DFT results

Pt4Cu in R-3m, no. 166 was studied in r2SCAN meta-GGA, where its resistivity times mean free path along worst axis equals 9.25 ×10⁻¹⁶ Ω m².

ordered Mg0.5Zn0.5Ga in P4/mmm, no. 123 was studied in r2SCAN meta-GGA, where its resistivity times mean free path along worst axis equals 7.89 ×10⁻¹⁶ Ω m².